Calculated properties

Compound, Space group, System, Method, Theoretical band gap [eV], experiment
ordered In0.5Al0.5N, R-3m, -, hybrid DFT (HSE06), 3.12, "In0.5Al0.5N (alloy, wurtzite, P63mc): optical gap = 2.56 eV (film, sputtered on sapphire, degenerate n-type 10^20-10^21 cm-3, Burstein-Moss shifted)"
PtMo2Ta, P4_2/mmc, -, DFT (r2SCAN), 0.00, -
rutile SnO2, P4_2/mnm, -, HSE06@PBE, 2.72, band gap = 3.6 eV (bulk)
LaPt2, Fd-3m, at the lattice parameters of Mg2La, DFT (PBEsol), 0.00, -
InBN2, P-4m2, under biaxial strain of +1% in the (110) plane, GW (G₀W₀@PBE), 1.42, -
Al3AsSb2, P3m1, uniaxial [0001] strain of -1.5%, HSE06@PBE, 1.06, -
NaNCO, R3m, under biaxial strain of +2% in the (11-20) plane, DFT (PBEsol), 4.34, -
cubic BaF2, Fm-3m, -, r2SCAN0, 9.90, band gap = 11.0 eV (cubic fluorite)